First-principles data

V5CsSe8 [#12] | r²SCAN | DOS near E_F (about ±0.4 eV) 0.443 states/eV per atom | spin polarization P close to the Fermi level 98.45 % | largest local spin magnetic moment μ_spin 2.043 Bohr magnetons
(10-10) Sn4InCu2Au surface [#164], slab thickness = 11.3 Å | HSE03 | calculated E_g 0.00 eV
ZrTiSn [I4/mmm], (001) surface, 7.8 Å film | r²SCAN | workfunction 3.31 eV
InPt5Ge [#123] | r²SCAN | a 3.993 Å | unit-cell edge length c 7.176 Å
SrS3 [P-421m], (100) surface, 16.6 Å film | r2SCAN+D4 (remark: doubtful: it includes the strain energy of another functional's geometry) | specific surface energy 0.51 J/m2
BaAg3Sb2 [C2/m], (110) surface, 13.2 Å film | mBEEF | workfunction 3.54 eV
α-Ga2O3, P_O center, 1 out of 24 | DD-RSH-CAM | calculated largest eigenvalue gap in the neighborhood of the Fermi level 2.859 eV | calculated E_LUMO − E_HOMO 2.859 eV | total magnetization of the cell 1 Bohr magnetons | largest local spin magnetic moment μ_spin 0.393 Bohr magnetons; vs experiment: undoped Ga2O3 (α, corundum, R-3c): band gap = 5.1 eV
AlZrSr2O6 [#225], neutral Va_Sr center, 30-atom simulation cell, with respect to the elemental phases | r²SCAN | E_f 9.90 eV
(10-10) α-GaCuO2 surface, slab thickness = 6.9 Å | r2SCAN+D4 | workfunction 5.72 eV
Mg4Zn3 [P63/m], (10-11) surface, 7.7 Å film | HSE06 | DOS near E_F (about ±0.2 eV) 0.287 states/eV per atom
η-carbide-type Ni2Ti4O, F_O center, 1 out of 4 | r²SCAN | a 11.32 Å | ⟨d⟩ from the doped site to its 6 NNs 2.191 Å | volumetric strain based on volume per atom 1.123 %
Rh5Si3 [Pbam], (010) surface, 5.1 Å film | GGA-PBEsol | workfunction 4.35 eV